Simulation summary

| Compound | Symmetry | Case | Method | Remark | Result |
|---|---|---|---|---|---|
| Pt | Fm3̄m, no. 225 | unsupported (111) film with a thickness of 0.23 nm, made, 1-atomic-layer slab, [101̄] transport direction, 300 K | PBEsol + non-self-consistent spin-orbit coupling | not checked against measurements | width-normalised ballistic conductance for a chemical potential shift of -0.2 eV 6.10 G₀/nm; width-normalised ballistic conductance for a chemical potential shift of -0.1 eV 5.05 G₀/nm; width-normalised ballistic conductance for a chemical potential shift of +0.1 eV 6.32 G₀/nm; width-normalised ballistic conductance for a chemical potential shift of +0.2 eV 5.83 G₀/nm |
| Os | P6₃/mmc, no. 194 | unsupported (0001) film with a thickness of 3.02 nm, made, 14 monolayers, 300 K, transport along [11̄00] | PBEsol + non-self-consistent spin-orbit coupling on rescaled r2SCAN geometries | not checked against measurements | ballistic conductance per unit width 45.6 G₀/nm; ballistic conductance normalised to cross-sectional area 1.17 ×10¹⁵ S/m²; (G_bal/A)/(G_bal/A)_bulk 1.07; fraction of bulk conductivity at the same constant scattering time 0.973 |
| IrAl | Pm3̄m, no. 221 | unsupported (110) film with a thickness of 0.42 nm, made, 2 monolayers, 300 K, transport along [001] | RPBE on rescaled r2SCAN geometries | not checked against measurements | ballistic conductance per unit width 5.55 G₀/nm; ballistic conductance normalised to cross-sectional area 1.00 ×10¹⁵ S/m²; (G_bal/A)/(G_bal/A)_bulk 2.91; fraction of bulk conductivity at the same constant scattering time 1.99 |
| Ir | Fm3̄m, no. 225 | unsupported (111) film with a thickness of 4 nm, made, 18 monolayers, 300 K, transport along [12̄1] | RPBE on rescaled r2SCAN geometries | not checked against measurements; a lower magnetic state may have been missed | ballistic conductance per unit width 87.2 G₀/nm; ballistic conductance normalised to cross-sectional area 1.67 ×10¹⁵ S/m²; (G_bal/A)/(G_bal/A)_bulk 0.847; fraction of bulk conductivity at the same constant scattering time 0.742 |
| MoP | P6̄m2, no. 187 | unsupported (0001) film with a thickness of 1.11 nm, made, thickness 7 atomic layers, two Mo-terminated surfaces, T = 300 K, I ∥ [112̄0] | PBEsol + non-self-consistent spin-orbit coupling on rescaled r2SCAN geometries | not checked against measurements | width-normalised ballistic conductance for a chemical potential shift of -0.2 eV 11.6 G₀/nm; width-normalised ballistic conductance for a chemical potential shift of -0.1 eV 11.3 G₀/nm; width-normalised ballistic conductance for a chemical potential shift of +0.1 eV 8.98 G₀/nm; width-normalised ballistic conductance for a chemical potential shift of +0.2 eV 9.20 G₀/nm |
| VSi₂ | P6₂22, no. 180 | unsupported (0001) film with a thickness of 0.63 nm, made, 3 monolayers, 300 K, transport along [101̄0] | RPBE on rescaled r2SCAN geometries | not checked against measurements | ballistic conductance per unit width 2.38 G₀/nm; ballistic conductance normalised to cross-sectional area 0.288 ×10¹⁵ S/m²; (G_bal/A)/(G_bal/A)_bulk 0.702; fraction of bulk conductivity at the same constant scattering time 0.983; majority-spin fraction of the ballistic conductance 33 % |
| WSi2 | I4/mmm | free-standing 1.17 nm thick (001) film, 9 atomic layers, both faces Si-terminated and cut 1.29 Å above the next W layer, 300 K, current along [010] | r²SCAN | not checked against measurements | width-normalised ballistic conductance for a chemical potential shift of -0.2 eV 7.01 G₀/nm; width-normalised ballistic conductance for a chemical potential shift of -0.1 eV 5.43 G₀/nm; width-normalised ballistic conductance for a chemical potential shift of +0.1 eV 5.17 G₀/nm; width-normalised ballistic conductance for a chemical potential shift of +0.2 eV 6.72 G₀/nm |
| RuAl | Pm3̄m, no. 221 | unsupported (111) film with a thickness of 3.01 nm, made, thickness 35 atomic layers, two Al-terminated surfaces, T = 300 K, I ∥ [101̄] | PBEsol + non-self-consistent spin-orbit coupling on rescaled r2SCAN geometries | not checked against measurements | width-normalised ballistic conductance for a chemical potential shift of -0.2 eV 38.4 G₀/nm; width-normalised ballistic conductance for a chemical potential shift of -0.1 eV 34.4 G₀/nm; width-normalised ballistic conductance for a chemical potential shift of +0.1 eV 31.5 G₀/nm; width-normalised ballistic conductance for a chemical potential shift of +0.2 eV 27.8 G₀/nm |
| CoSi | P2₁3, no. 198 | unsupported (100) film with a thickness of 1.31 nm, made, 24 atomic planes, Co/Si-terminated top and bottom, each cut 0.87 Å above the next Co/Si plane, 300 K, J ∥ lower-σ in-plane <100> axis | PBEsol on rescaled r2SCAN geometries | not checked against measurements; functionals differ widely on its moments | ballistic conductance per unit width 4.10 G₀/nm; ballistic conductance normalised to cross-sectional area 0.241 ×10¹⁵ S/m²; (G_bal/A)/(G_bal/A)_bulk 3.19; fraction of bulk conductivity at the same constant scattering time 2.80 |
| CoAl | Pm-3m | free-standing 0.8 nm thick (110) film, 4 atomic layers, 300 K, current along [001] | r2SCAN on rescaled PBEsol geometries | not checked against measurements | width-normalised ballistic conductance for a chemical potential shift of -0.2 eV 9.55 G₀/nm; width-normalised ballistic conductance for a chemical potential shift of -0.1 eV 9.44 G₀/nm; width-normalised ballistic conductance for a chemical potential shift of +0.1 eV 8.18 G₀/nm; width-normalised ballistic conductance for a chemical potential shift of +0.2 eV 7.46 G₀/nm |
| Al | Fm-3m | free-standing 0.69 nm thick (111) film, 3 atomic layers, with 7.3 H atoms/nm² adsorbed in an ordered layer on the top face, 300 K, current along [1-21] | PBEsol on rescaled r2SCAN geometries | not checked against measurements | width-normalised ballistic conductance for a chemical potential shift of -0.2 eV 7.53 G₀/nm; width-normalised ballistic conductance for a chemical potential shift of -0.1 eV 8.25 G₀/nm; width-normalised ballistic conductance for a chemical potential shift of +0.1 eV 7.84 G₀/nm; width-normalised ballistic conductance for a chemical potential shift of +0.2 eV 8.40 G₀/nm |
| CuAl₂ | I4/mcm, no. 140 | unsupported (110) film with a thickness of 0.57 nm, made, 5 atomic layers, Al termination on both faces, as-cut d12 = 1.35 Å to the subsurface Al layer, ordered H overlayer on the top face, coverage 4.9 atoms nm⁻², T = 300 K, I ∥ [11̄1̄] | r²SCAN | not checked against measurements | ballistic conductance per unit width 6.15 G₀/nm; ballistic conductance normalised to cross-sectional area 0.843 ×10¹⁵ S/m²; (G_bal/A)/(G_bal/A)_bulk 0.883; fraction of bulk conductivity at the same constant scattering time 0.558; fraction of the adsorbate-free film's ballistic conductance along the same lattice direction 0.796 |
| Ta | Im3̄m, no. 229 | unsupported (110) film with a thickness of 0.23 nm, made, 1-atomic-layer slab, [11̄1̄] transport direction, 300 K | PBEsol on rescaled r2SCAN geometries | not checked against measurements | ballistic conductance per unit width 7.16 G₀/nm; ballistic conductance normalised to cross-sectional area 2.39 ×10¹⁵ S/m²; (G_bal/A)/(G_bal/A)_bulk 1.33; fraction of bulk conductivity at the same constant scattering time 1.34 |
| TaN | P6̄m2, no. 187 | unsupported (101̄0) film with a thickness of 1.27 nm, made, 10-atomic-layer slab, asymmetrically terminated, topmost layer Ta, 300 K, J ∥ [0001] | PBEsol + non-self-consistent spin-orbit coupling on rescaled r2SCAN geometries | not checked against measurements; a slightly lower magnetic state may exist | width-normalised ballistic conductance for a chemical potential shift of -0.2 eV 8.30 G₀/nm; width-normalised ballistic conductance for a chemical potential shift of -0.1 eV 7.87 G₀/nm; width-normalised ballistic conductance for a chemical potential shift of +0.1 eV 4.92 G₀/nm; width-normalised ballistic conductance for a chemical potential shift of +0.2 eV 4.39 G₀/nm |
| CoSi₂ | Fm3̄m, no. 225 | unsupported (110) film with a thickness of 1.13 nm, made, thickness: 6 atomic layers, top-side adsorbate: ordered O at 5 atoms/nm², temperature: 300 K, transport direction: [11̄0] | RPBE on rescaled r2SCAN geometries | not checked against measurements | ballistic conductance per unit width 8.57 G₀/nm; ballistic conductance normalised to cross-sectional area 0.581 ×10¹⁵ S/m²; (G_bal/A)/(G_bal/A)_bulk 0.743; fraction of bulk conductivity at the same constant scattering time 0.496; fraction of the adsorbate-free film's ballistic conductance along the same lattice direction 0.910 |
| Cu | Fm-3m | free-standing 1.14 nm thick (110) film, 9 atomic layers, 300 K, current along [001] | RPBE on rescaled r2SCAN geometries | not checked against measurements | ballistic conductance per unit width 13.5 G₀/nm; ballistic conductance normalised to cross-sectional area 0.894 ×10¹⁵ S/m²; (G_bal/A)/(G_bal/A)_bulk 0.851; fraction of bulk conductivity at the same constant scattering time 0.751 |